Simulation summary

Within DFT-r2SCAN, wurtzite AlN with Y on 16.7% of the cation sites, with the dopants filling whole columns along c (stress-free, Al40Y8N48 cell) is found to have a static dielectric constant in the c-plane, strain-clamped of 9.30 and a static k value along c at fixed strain of 11.09.
gaseous ZrI3 (name: zirconium triiodide) was studied in B2GP-PLYP-D3(BJ)//ωB97X-D3(BJ), where its vertical ionization energy equals 7.32 eV.
The band of the Ge-H stretch of GeH2 bonded to two Si (the lower in wavenumber of 2 such; one mode per cell) at the reacting site before the step Cl* + H* → HCl(g) (with one atom from each of two neighbouring top atoms that aren't dimerised (GeH-Cl and GeH-H); each site atom also has an outer H) on otherwise H-covered Si(001)-2×1 (2.4 nm² cell) was studied in rev-vdW-DF2, where its average length of the stretching bonds equals 1.551 Å.
Within r2SCAN ΔSCF on r2SCAN+rVV10 geometries, an O atom (in C9H17N2O3Zr; bonded to 2 O) of the adsorbed product of the step O-Zr(C5H5)(NMe2)2* + O3 → O-Zr(C5H5)(NMe2)(NMeCH2-OOOH)* (earlier: ZrCp(NMe2)3 binds at O-H and loses NMe2 as HNMe2) on α-cristobalite SiO<sub>2</sub> (101) with silanol number α<sub>OH</sub> = 4.9 nm⁻² (single silanols) (adsorbed at an areal density of 0.61/nm²) (remark: its lab check passed, but had no case like this; the product may have lower forms) is found to have an initial-state O 1s chemical shift referenced to the substrate signal of 3.11 eV.
gaseous SnMe3(OAc) (name: (acetato)trimethyltin) was studied in ωB97M-V//ωB97X-D3(BJ), where its O(2p) character of the hole left by vertical ionisation equals 64 %, its C(2p) character of the hole left by vertical ionisation equals 26 % and its root-mean-square (RMS) radius of the orbital from which the electron is removed in vertical ionization equals 2.1 Å.
Within RPBE, Ta (space group Im-3m) (in compression along [111], other stresses relaxed) (remark: past the first instability in r2SCAN) is found to have a σ<sub>true</sub> (compression positive) at compressive strain ε = 10% of 22.9 GPa, a σ<sub>true</sub> (compression positive) at compressive strain ε = 12% of 32.6 GPa, a σ<sub>true</sub> (compression positive) at compressive strain ε = 14% of 45.3 GPa, a σ<sub>true</sub> (compression positive) at compressive strain ε = 16% of 61.1 GPa, a σ<sub>true</sub> (compression positive) at compressive strain ε = 18% of 80.2 GPa and a σ<sub>true</sub> (compression positive) at compressive strain ε = 20% of 103.9 GPa.
Within DFT-r2SCAN, Mo substituting for Ta in amorphous Ta<sub>50</sub>Si<sub>20</sub>N<sub>30</sub> (mean value over the sites sampled) (remark: not checked against measurements; a learned potential made the glass) is found to have an E<sub>sub</sub> (vs. bulk Mo and bulk Ta) of 0.67 eV.
Within transition-state theory on HSE06-D3(BJ)//r2SCAN+rVV10, the reaction [C4H9S]* + MoCl5 → Cl* + [C4H9S]MoCl4 at a full inhibitor layer of butanethiol (bound by BuSH + OH* → C4H9S* + H2O; 2.7 per nm²) on amorphous TiO<sub>2</sub> with 4.1 OH/nm² (surface cell area 1.46 nm², p = 10 Pa) (remark: not checked against measurements; from a constrained structure, not a true saddle; one patch of a glass that a learned potential made; the products lie above the transition state; with estimated vibrations) is found to have an activation energy of the reaction from the adsorbed state, from the local Arrhenius slope at 400 °C of 0.23 eV, a decadic logarithm of the rate coefficient in s⁻¹ for reaction out of the adsorbed state at 400 °C of 11.5 and a base-10 logarithm of the reactive sticking coefficient, 400 °C of 0.0.